Computed values

## orthorhombic BrCl3K2Pd [#38], T = 300 K
r2SCAN+rVV10 results
median free path (heat carriers): 10 nm
median speed (heat carriers): 1.7 km/s
median lifetime (heat carriers): 5.6 ps

## monoclinic vanadyl arsenate (VO(AsO4)) [#14], T = 300 K
r2SCAN+rVV10 results
median free path (heat carriers): 31 nm
median speed (heat carriers): 2.8 km/s
median lifetime (heat carriers): 9.8 ps

## phase A (H6Mg7O14Si2), T = 300 K
r²SCAN results
median free path (heat carriers): 22 nm
median speed (heat carriers): 4.6 km/s
median lifetime (heat carriers): 4.9 ps

## rhombohedral Y3CrO6 (yttrium chromium oxide) [#148], T = 600 K
r2SCAN+U results
median free path (heat carriers): 48 nm
median speed (heat carriers): 3.5 km/s
median lifetime (heat carriers): 12 ps

## tetragonal silver lanthanum molybdate (LaAgMo2O8) [#82], T = 300 K
r²SCAN results
median free path (heat carriers): 9.1 nm
median speed (heat carriers): 2.0 km/s
median lifetime (heat carriers): 4.2 ps

## Ca5N2Se2 [C2/m], at 300 K
r²SCAN results
median free path (heat carriers): 25 nm
median speed (heat carriers): 3.4 km/s
median lifetime (heat carriers): 5.9 ps

## double perovskite LiBa2ReO6 [Fm-3m], at 300 K
r²SCAN results
median free path (heat carriers): 11 nm
median speed (heat carriers): 2.3 km/s
median lifetime (heat carriers): 5.0 ps

## monoclinic gadolinium tantalate (GdTaO4) [#13], T = 300 K
r²SCAN results
median free path (heat carriers): 32 nm
median speed (heat carriers): 2.7 km/s
median lifetime (heat carriers): 11 ps